We ran r²SCAN+rVV10 on Cu2O(SeO3) (C2/m) and found that its density is 4.54 g/cm³, its energy above competing phases is 80 meV/atom and its cohesive energy is 3.94 eV/atom.

We ran r²SCAN on monoclinic MnCr2O5 (#15) and found that its density is 5.12 g/cm³, its energy above competing phases is 30 meV/atom and its cohesive energy is 5.30 eV/atom.

We ran HSE06+D3 on rhombohedral TlCrS2 (#160) and found that its net moment is 0.75 μB per atom. Measurements on TlCrS2 (phase not stated) find a saturation moment per atom of 0.497 μB (powder, 3 K).

We ran r²SCAN on rhombohedral Ni3MnFe2O8 (#166) and found that its energy of formation is -1.59 eV per atom.

When V2F5 (C2/c) is calculated with r²SCAN+U+rVV10, the volume is 11.9 Å³ per atom.

When monoclinic HoMn3N3 (#8) is calculated with r²SCAN (remark: 4f moments left out), the net moment is 0.00 μB per atom.

When IrSbSe2S (Pnma) is calculated with HSE, the theoretical band gap is 1.25 eV.

When hexagonal ZrBeZn (#186) is calculated with r²SCAN, the bulk modulus is 120 GPa.